Computed values

Formula, Space group, Case, Functional, Remark, Result
Al5CoIr4, P4/mmm, "(110) face, 8.4 Å thick film", PBEsol, -, N(E) within ~0.2 eV of EF 0.496 states/eV per atom; spin polarisation in the vicinity of the Fermi level -6.31 %
RuTiZr2N4, P21/m, "(010) face, 8.0 Å thick film", HSE06, -, N(E) within ~0.2 eV of EF 0.186 states/eV per atom
ThCr2Si2-type Rh2BaAs2, -, "(101) face, 7.7 Å thick film", PBEsol, -, N(E) within ~0.2 eV of EF 0.319 states/eV per atom
Al8CuRu3, Immm, "(010) face, 12.5 Å thick film", HISS, -, N(E) within ~0.2 eV of EF 0.137 states/eV per atom
Al3RuTi2, P63/mmc, "(10-10) face, 8.8 Å thick film", vdW-DF3-opt2, -, N(E) within ~0.2 eV of EF 1.101 states/eV per atom
NiPdCo4, P-6m2, "(11-20) face, 3.8 Å thick film", PBEsol+SOC, -, N(E) within ~0.2 eV of EF 1.347 states/eV per atom; max. atomic spin moment ms 1.941 μ_B; maximum on-site orbital magnetic moment (absolute value) 0.096 μ_B
Cu8Au2Ge, -, "film, in (100) orientation,, thickness: approx. 13 Å, indexing: ordered cell, substitution: Pt for outermost Au", r2SCAN, -, N(E) within ~0.2 eV of EF 0.336 states/eV per atom
Ni3Co4Ir, P3m1, -, BLYP, -, N(E) within ~0.2 eV of EF 1.198 states/eV per atom; spin polarisation in the vicinity of the Fermi level -50.45 %; max. atomic spin moment ms 1.647 μ_B
TiCoNiZn, I-4m2, "(100) surface, 3.8 Å film", r²SCAN+rVV10, -, N(E) within ~0.2 eV of EF 0.875 states/eV per atom
AuWTa, P4/nmm, "(100) face, 8.2 Å thick film", r²SCAN+SOC, -, N(E) within ~0.2 eV of EF 0.674 states/eV per atom
Ru2VMg, P4/mmm, -, TM, -, N(E) within ~0.2 eV of EF 0.703 states/eV per atom; average Fermi velocity 3.712 10⁵ m/s
Ti2Si, P-62m, "(10-10) face, 5.9 Å thick film", r2SCAN, -, N(E) within ~0.2 eV of EF 1.517 states/eV per atom
CoNiAs, P-62m, "(10-10) surface, 5.2 Å film", AM05, -, N(E) within ~0.2 eV of EF 1.069 states/eV per atom
NbTiHf2N4, I-4m2, -, r²SCAN+SOC, -, N(E) within ~0.2 eV of EF 0.414 states/eV per atom
Sn3AuNi, P21/c, "(110) face, 9.2 Å thick film", N12, -, N(E) within ~0.2 eV of EF 0.379 states/eV per atom
WNb2, I4/mmm, "(001) face, 14.6 Å thick film", PBEsol, -, N(E) within ~0.2 eV of EF 1.101 states/eV per atom
Ti6CBi2, I4/mmm, "(101) face, 9.7 Å thick film", SOGGA, -, N(E) within ~0.2 eV of EF 1.227 states/eV per atom
Co5Fe2Ge, Pbam, "(100) face, 9.7 Å thick film", r2SCAN, -, N(E) within ~0.2 eV of EF 0.471 states/eV per atom; spin polarisation in the vicinity of the Fermi level -21.02 %; max. atomic spin moment ms 3.230 μ_B
ZnSrBa2, P4mm, -, PBEsol, -, N(E) within ~0.2 eV of EF 1.255 states/eV per atom; average Fermi velocity 3.064 10⁵ m/s
Pd4Te, Fdd2, "(010) face, 9.9 Å thick film", TM, -, N(E) within ~0.2 eV of EF 0.856 states/eV per atom
AlCo2Ge2, P-3m1, -, PBEsol, -, N(E) within ~0.2 eV of EF 0.374 states/eV per atom
Sn2Au3Pd4, C2/m, "(010) face, 8.3 Å thick film", WC, doubtful, N(E) within ~0.2 eV of EF 0.377 states/eV per atom
Pd4P, I41/a, "(110) face, 3.6 Å thick film", HSE06, -, N(E) within ~0.2 eV of EF 0.416 states/eV per atom
In2Mg5Sr, Immm, "(010) face, 8.7 Å thick film", PBEsol, doubtful, N(E) within ~0.2 eV of EF 0.501 states/eV per atom